## Ba2MgO6U (space group Fm-3m, #225), lead substituting for magnesium, 1/4 substitution
DFT-HSE06 results
calculated E_LUMO − E_HOMO: 2.175 eV

## RbBr2Cl (space group P-1), Se substituting for Br (4-fold site), 1 in 12
LC-ωPBE results
calculated E_LUMO − E_HOMO: 7.335 eV
M_tot per cell: 1 Bohr magnetons
largest local magnetic moment (spin contribution): 0.479 Bohr magnetons

## trirutile Bi2MgO6, indium substituting for magnesium, doped with 12.5% indium
vdW-DF3-opt1 results
calculated E_LUMO − E_HOMO: 0.000 eV

## ordered SnS0.5Se1.5 (space group P3m1, #156), indium substituting for tin (site 1 of 4), 1/12 substitution
HSE06+D3(BJ) results
calculated E_LUMO − E_HOMO: 0.000 eV

## Al2CTa3 (space group P4_132, #213), indium substituting for aluminum, 1/8 substitution
N12 results
calculated E_LUMO − E_HOMO: 0.000 eV

## CaAl2O4 (space group P21/m), Re substituting for Al (site 1 of 2), 1 in 8
DSH results
calculated E_LUMO − E_HOMO: 4.286 eV
M_tot per cell: 2 Bohr magnetons
largest local magnetic moment (spin contribution): 1.844 Bohr magnetons

## CdPbSe4Sn2 (space group P2/m, #10), iodine substituting for selenium (next to 1 Cd, 2 Pb and 3 Sn), 1/16 substitution
DFT-HSE06 results
calculated E_LUMO − E_HOMO: 0.000 eV

## ordered HgS0.75Se0.25 (space group P3m1, #156), chlorine substituting for selenium (site 2 of 2), 1/6 substitution
DFT-HSE06 results
calculated E_LUMO − E_HOMO: 0.000 eV

## ordered Hf0.8Ti0.2S2 (space group P-3m1, #164), niobium substituting for titanium, 1/4 substitution
HSE06+D3(BJ) results
calculated E_LUMO − E_HOMO: 0.000 eV

## ordered Cd0.25Zn0.75S0.5Se0.5 (space group Amm2, #38), arsenic substituting for sulfur (next to 2 Cd and 2 Zn), doped with 25% arsenic
DFT-HSE06 results
calculated E_LUMO − E_HOMO: 0.000 eV

## CaSe5Sn4 (space group Immm, #71), bismuth substituting for tin (site 2 of 2), 1/12 substitution
DFT-HSE06 results
calculated E_LUMO − E_HOMO: 0.000 eV

## GeMgSr (space group Pnma, #62)
DFT-PBEsol results
calculated E_LUMO − E_HOMO: 0.000 eV

## HfSnS4 (space group P3m1), La substituting for Hf (site 1 of 2), 1 in 6
HSE06+D3(BJ) results
calculated E_LUMO − E_HOMO: 0.000 eV
largest local magnetic moment (spin contribution): 0.197 Bohr magnetons

## ordered Ga0.625Al0.375P (space group Pm, #6), tin substituting for phosphorus (site 1 of 8), 1/16 substitution
DFT-HSE06 results
calculated E_LUMO − E_HOMO: 0.000 eV

## Hg4Zn2Se3Te3 (space group Pm)
DFT-HSE06 results
calculated E_LUMO − E_HOMO: 0.016 eV

## Sn2Ge9Si (space group P3m1), Al substituting for Sn (site 1 of 2), 1 in 8
DFT-PBEsol results
remark: doubtful: the moment doesn't fit the electron count, so bands are partly filled on this k-mesh
calculated E_LUMO − E_HOMO: 0.000 eV